Task: estimate the HSE result for a Si vacancy near the interface of nitrided SiO2 on the polar faces of 4H-SiC (d = 3.2 Å into 4H-SiC, interface 1, 4H-SiC (0001) (Si face)/nitrided SiO2) (remark: one site in one model; one charge is only metastable; this method missed its lab check).
Answer: -3/-4 CTL referenced to the 4H-SiC VBM 3.24 eV